SnIn2PdPt2Y3 (Amm2) was studied in mBEEF (remark: doubtful: it includes the strain energy of another functional's geometry), where its formation energy per atom equals -1.15 eV/atom. Within HLE16, the (11-20) Pb2SrTe3 surface (P-3m1) (thickness t = 11.5 Å) is found to have a VBM depth below vacuum of 5.25 eV. Within r2SCAN, NiIr4 (I4/m) is found to have a N(E) within ~0.4 eV of EF of 1.147 states/eV per atom. Within SOGGA11-X, AlPS3Se (P1) is found to have a calculated bandgap energy of 4.98 eV.